| Compound | Symmetry | Functional | Result |
|---|---|---|---|
| SrRh2Zn2 | I4/mmm, #139 | PBEsol+DMFT | calculated Eg 0.00 eV |
| BaReF6 | R-3m, #166 | DFT-r2SCAN | ΔEf -3.12 eV/atom |